Task: estimate the DFT (r2SCAN) result for LiGaH4 (space group Cmcm).
Answer: mass that it can give off as H2 5.00 %